Computed values

| crystal | symmetry | system | theory | remark | γ_surf [J/m²] |
|---|---|---|---|---|---|
| tetragonal Ta₂WSn | P4₂/mmc, no. 131 | (211) surface plane | r²SCAN | - | 2.29 |
| tetragonal Cu₁₅Au₄Ge | P4/mmm, no. 123 | (112) surface plane | r²SCAN | - | 1.44 |
| NiRh3 | I4/mmm | (110) surface | GGA-PBEsol | - | 2.77 |
| monoclinic La₃SbO₃ | C2/m, no. 12 | (203̄) surface plane | r²SCAN | may be polar | 0.86 |
| triclinic Mg₈Hg₃RuS₁₂ | P1, no. 1 | (001) surface plane | r²SCAN | - | 0.48 |
| GdPt | Pnma | (001) surface | r2SCAN+rVV10 | - | 1.44 |
| orthorhombic YNi₂Si | Pnma, no. 62 | (110) surface plane, nonmagnetic calculation | GGA-PBEsol | - | 1.74 |
| monoclinic Nb₂Cr₂C₃ | C2/m, no. 12 | (311̄) surface plane | r2SCAN+rVV10 | - | 2.21 |
| hexagonal Er₃CuAl₃Ge₂ | P6̄2m, no. 189 | (112̄0) surface plane | r²SCAN | - | 1.30 |
| cubic Th₃Ni₃As₄ | I4̄3d, no. 220 | (211) surface plane, nonmagnetic calculation | r²SCAN | may be polar | 1.51 |
| orthorhombic HfVTc | Imma, no. 74 | (100) surface plane | r²SCAN | - | 2.92 |
| tetragonal Ag₂MgSiS₄ | I4̄, no. 82 | (211) surface plane | r²SCAN | - | 0.52 |
| cubic ordered ZnSe₀.₇₅S₀.₂₅ | P4̄3m, no. 215 | (210) surface plane | r²SCAN | - | 0.77 |
| tetragonal LiGa₃As₂Te₂ | P4̄m2, no. 115 | (001) surface plane | r²SCAN | may be polar | 0.56 |
| orthorhombic SrLaAgS₃ | Pnma, no. 62 | (017) surface plane | r²SCAN | - | 0.71 |
| triclinic Ba₈W₇N₂₄Se | P1, no. 1 | (100) surface plane | r²SCAN | may be polar | 0.47 |